formula & space group & system & method & shortest distance between the two Ca atoms [Å] \\
\hline
Pd$_7$CaTa$_8$ & Cm & pair arrangement: intermediate & DFT-r2SCAN & 3.306 \\